Compound  Space group  Theory  Remark  Result
Sc$_2$Zr$_2$GeO$_6$(BO$_3$)$_2$  C2, No. 5  r²SCAN  -  bulk modulus 197 GPa
Ca$_4$MgS$_5$  I4/m, No. 87  r²SCAN  -  formation energy -2.27 eV/atom
Cs$_2$KSb  F$\bar{4}$3m, No. 216  HSE06  -  complexity factor of the holes in HSE06 4.6; hole mass in HSE06, in the lightest direction 0.98 mₑ; hole mass in HSE06, in the heaviest direction 0.98 mₑ; least vertical distance from the holes' band to the next, near its edge, in HSE06 0.22 eV; assured complexity factor of the holes in HSE06 4.6; assured density-of-states mass of the holes in HSE06 2.69 mₑ
BaLaThCuAu2Bi4  Cc  r2SCAN+rVV10  -  shear modulus 37 GPa; Young's modulus 94 GPa
CsTi$_6$Ge$_6$Te$_6$  Fmmm, No. 69  r²SCAN  -  resistivity at 300 K of a square wire 8 nm wide in r2SCAN 25.2 μΩ cm
CaPd  Cmcm, No. 63  PBEsol  -  volume 22.5 Å³/atom
Sn4GeSbI  Fdd2  r2SCANh  -  formation energy -0.01 eV/atom
LaMg$_2$Pd  Cmcm, No. 63  r²SCAN  -  density 5.13 g/cm³; energy above competing phases -29 meV/atom; cohesive energy 3.40 eV/atom; states at Fermi level 0.52 per eV per atom
(113) ZrSi$_2$ surface  P4$_2$/nmc, No. 137  r²SCAN  -  surface energy 1.66 J/m2
Nb$_2$CoB$_2$  P4/mbm, No. 127  r²SCAN  -  density 7.81 g/cm³; energy above competing phases 18 meV/atom; cohesive energy 6.66 eV/atom; states at Fermi level 0.31 per eV per atom
AlNbO$_3$  Pca2$_1$, No. 29  r²SCAN  -  bulk modulus 163 GPa
NaLiSn$_2$Te$_3$  P6$_3$mc, No. 186  r2SCANh  -  formation energy -0.62 eV/atom
ordered Zr$_{1.75}$Ti$_{0.25}$Ni  Imma, No. 74  r²SCAN  -  volume 18.1 Å³/atom
ordered Cs$_{0.5}$Na$_{0.5}$SnSb  R$\bar{3}$m, No. 166  r2SCAN+rVV10  -  net magnetic moment 0.00 μB/atom
K$_3$Co$_8$Te$_8$  P4/mmm, No. 123  r²SCAN  the magnetic order is undecided  largest atomic moment 2.05 μB; magnetisation 0.00 T; size of the spin polarisation at Fermi level 0.00 %; lead of parallel spins over the best other order -21 meV per magnetic atom
sillimanite (Al$_2$SiO$_5$)  -  r²SCAN  -  lattice thermal conductivity in r2SCAN at 300 K in the best direction 29.77 W/(m K)